With PBEsol on r²SCAN+rVV10 geometries, we obtain for a slab model of the tetragonal Hf$_{0.5}$Zr$_{0.5}$O$_2$ (001) surface (P42/nmc, free-standing, 6 cation layers) (indices defined for lattice constants 3.6, 3.6, 5.2 Å, hafnium and zirconium occupying alternate planes, double-sided adsorption with 1 HCl per side in a 26 Å² cell) (remark: not checked against measurements; the film left that phase as it relaxed, and what it became depends on the search) a slab energy in excess of the bulk crystal and free HCl at 0 K, divided by the total area of both surfaces of 0.211 J/m2, an E$_{rel}$ w.r.t. monoclinic P21/c bulk and HCl(g) at 0 K of 162.9 meV per cation and an adsorption energy per HCl relative to the bare film (negative if favorable) of -1.894 eV.
With HSE06 on r²SCAN+rVV10 geometries, we obtain for a free-standing (001) film of 4 cation layers cut from tetragonal (P42/nmc) HfO2 (indexed on a 3.6 × 3.6 × 5.2 Å cell, with 2 × (O replaced by 2 F) on each face per 25 Å² cell) (remark: not checked against measurements; the film left that phase as it relaxed, and what it became depends on the search) an area-normalized excess energy ΔE/2A (average of both faces, relative to the crystal and free HF and H$_2$O at 0 K) of -1.258 J/m2, an energy with respect to the bulk monoclinic (P21/c) phase and isolated HF and H$_2$O molecules at 0 K of -344.3 meV per cation, a reaction energy relative to the bare film per O replaced by 2 F, consuming HF and releasing H$_2$O (negative if favorable) of -2.044 eV and an absolute value of the vacuum-level discontinuity across the film of 0.01 eV.
With PBEsol on r²SCAN+rVV10 geometries, we obtain for a free-standing (001) film of 6 cation layers cut from polar orthorhombic (Pca21) ZrO2 (polar axis c, with 2 × (O replaced by NH) on each face per 27 Å² cell, faces named by its polarization as cut) (remark: not checked against measurements; the film left that phase as it relaxed, and what it became depends on the search) an area-normalized excess energy ΔE/2A (average of both faces, relative to the crystal and free NH$_3$ and H$_2$O at 0 K) of 2.710 J/m2 and an energy with respect to the bulk monoclinic (P21/c) phase and isolated NH$_3$ and H$_2$O molecules at 0 K of 804.8 meV per cation.
With r²SCAN+rVV10, we obtain for an unsupported w-GaN(0001) film (P6_3mc, 7 cation layers) (clean slab) (remark: not checked against measurements; unsure, as the film's gap is nearly or fully closed in r2SCAN+rVV10; includes the effect of the field from its faces' net charge) a slab energy in excess of the bulk crystal divided by the total area of both surfaces of 3.533 J/m2 and a total energy with respect to the bulk wurtzite structure (space group P63mc) of 553.4 meV per cation.